First-principles data

[HSE06 hybrid DFT] HfOsCoGa (No. 216) (remark: without LO-TO splitting): maximum zone-center phonon frequency (no LO-TO splitting) = 228 cm-1
[GGA-PBEsol] HfTaN2 (No. 194) (remark: doubtful): density of states N(E) averaged over approximately E_F ± 0.2 eV = 0.439 states/eV per atom
[MEAM (force field)] MnCo4 (No. 87): elastic modulus C44 = 91.24 GPa, maximum zone-centre phonon frequency ω_max of the modelled cell = 246.9 cm-1, Voigt-Reuss-Hill Poisson ratio ν_VRH = 0.327, longitudinal wave velocity of the polycrystalline aggregate = 5.763 km/s, transverse sound velocity v_t of the polycrystalline aggregate = 2.921 km/s, elastic Debye temperature θ_D = 436.3 K
[GGA-PBEsol] MgPbBeSnTe4 (No. 10) (remark: without LO-TO splitting): maximum zone-center phonon frequency (no LO-TO splitting) = 224 cm-1
[r2SCAN meta-GGA] TaNb3As4P4 (No. 1): calculated E_gap = 0.00 eV
[GGA-PBEsol] Na4BaP2 (No. 166): K_0 = 31 GPa
[r2SCAN meta-GGA] NiAs-type MgO: lattice thermal conductivity at 300 K, averaged over x, y and z = 18.66 W/m·K, κ_L (⊥ c, 300 K) = 18.54 W/m·K, c-axis phonon thermal conductivity κ_ph at T = 300 K = 18.91 W/m·K, mean phonon thermal conductivity κ_ph at 300 K, excluding phonon-isotope scattering = 19.30 W/m·K [expt.: MgO (Fm-3m): thermal conductivity 38 W/(m K) (ceramic, 298 K), thermal conductivity 37.7 W/(m K) (298 K), thermal conductivity 34.3 W/(m K) (ceramic, 293 K, 3-7% porosity)]
[r2SCAN meta-GGA] ZrIn3 (No. 139): cell length a = 4.255 angstrom, lattice parameter c = 9.886 angstrom, mass per unit volume = 8.084 g/cc, average distance from each atom to its closest neighbor = 3.009 angstrom, minimum first-shell distance around In = 3.009 angstrom, first-shell In bond distance (max.) = 3.261 angstrom [expt.: a = 4.3 Å (ZrAl3 type (DO23), room-temperature form)]
[r2SCAN meta-GGA] SnSi7 (No. 8), biaxial ε_∥ = +1.6%, (001) plane: lowest optical phonon frequency at Γ (imaginary shown as negative) = 80.86 cm-1
[HSE06 hybrid DFT] SrAl2O4 (No. 11): K_0 = 156 GPa
[r2SCAN meta-GGA] cinnabar-phase CdTe, uniaxial [1-100] strain of +0.5%: lowest optical phonon frequency at Γ (imaginary shown as negative) = 17.65 cm-1
[rMS-RPBEl] Ba2SrZn (No. 123): density of states N(E) averaged over approximately E_F ± 0.2 eV = 1.184 states/eV per atom, mean carrier speed at the Fermi energy = 2.952 10⁵ m/s